Computed values

| Compound | Symmetry | System | Method | Result |
|---|---|---|---|---|
| CuGeAsTe | C2/m, no. 12 | (0 0 1) facet, sites: 1 | RPA, on RPBE's structures | RPA adsorption energy of COOH 0.09 eV; RPA adsorption energy of HCOO 0.11 eV; RPA adsorption energy difference (COOH minus HCOO) -0.03 eV |
| Au₂As₃ | C2/m, no. 12 | (0 1 0) facet, sites: 1 | the study of adsorption in the RPA (on RPBE's orbitals and r2SCAN's structures) | RPA adsorption energy of COOH -0.18 eV |